{"formula": "a 5-layer stack of MoS2 in AbA CaC BcB CbC BcB stacking", "case": "sites lettered from the bottom, anions in capitals", "xc": "rev-vdW-DF2", "remark": "not checked against measurements", "mean electrostatic potential at layer 2's atoms minus layer 1's (from the bottom) [mV]": 71.3, "mean electrostatic potential at layer 3's atoms minus layer 2's (from the bottom) [mV]": 61.7, "mean electrostatic potential at layer 4's atoms minus layer 3's (from the bottom) [mV]": -0.4, "mean electrostatic potential at layer 5's atoms minus layer 4's (from the bottom) [mV]": -8.7}
{"formula": "7L WSe2 (AbA BcB CaC AbA BcB CaC AbA)", "case": "anion positions in capital letters, lowest atomic plane first", "xc": "rev-vdW-DF2", "remark": "not checked against measurements", "mean electrostatic potential at layer 2's atoms minus layer 1's (from the bottom) [mV]": -43.0, "mean electrostatic potential at layer 3's atoms minus layer 2's (from the bottom) [mV]": -53.7, "mean electrostatic potential at layer 4's atoms minus layer 3's (from the bottom) [mV]": -54.0, "mean electrostatic potential at layer 5's atoms minus layer 4's (from the bottom) [mV]": -54.0, "mean electrostatic potential at layer 6's atoms minus layer 5's (from the bottom) [mV]": -54.1, "mean electrostatic potential at layer 7's atoms minus layer 6's (from the bottom) [mV]": -62.6}
{"formula": "5-layer stack of WS2 in AbA CaC AbA BaB AbA stacking", "case": "anion positions in capital letters, lowest atomic plane first", "xc": "LDA", "remark": "not checked against measurements", "mean electrostatic potential at layer 2's atoms minus layer 1's (from the bottom) [mV]": 90.5, "mean electrostatic potential at layer 3's atoms minus layer 2's (from the bottom) [mV]": -78.5, "mean electrostatic potential at layer 4's atoms minus layer 3's (from the bottom) [mV]": -1.1, "mean electrostatic potential at layer 5's atoms minus layer 4's (from the bottom) [mV]": -11.8}
{"formula": "3-layer stack of BN in Ab Bc Cb stacking", "case": "anion positions in capital letters, lowest atomic plane first", "xc": "rev-vdW-DF2", "remark": "not checked against measurements", "mean electrostatic potential at layer 2's atoms minus layer 1's (from the bottom) [mV]": 159.0, "mean electrostatic potential at layer 3's atoms minus layer 2's (from the bottom) [mV]": -22.6}